formula & symmetry & system & observed & functional & remark & computed band gap [eV] \\
\hline
ordered W0.5Mo0.5Te2 & C2/m & two-dimensional (2D) nanosheet, 1 layer & - & HSE06@PBE & - & 1.64 \\
In2CTe & R3m & - & - & WC & - & 0.00 \\
ordered Sc0.5In2.5YN4 & Pm & - & - & optB88-vdW & - & 0.78 \\
Zn3SSe2 & P3m1 & (11-20)-oriented surface, 8.0 Å film & - & GLLB-SC & - & 3.48 \\
FeS & P4/nmm & sheet, 5 layers & bulk FeS (phase not stated): band gap 0.1 eV & PBE+D3(BJ) & doubtful & 0.00 \\
Hf2ZrC3 & P-3m1 & (10-10) surface, 8.5 Å film & - & DFT-PBEsol & - & 0.00 \\
ordered GeI0.5Br1.5 & - & two-dimensional (2D) nanosheet & - & DFT-HSE06 & - & 2.85 \\
ordered Cd0.5Zn0.5S & P3m1 & - & - & GLLB-SC & - & 2.64 \\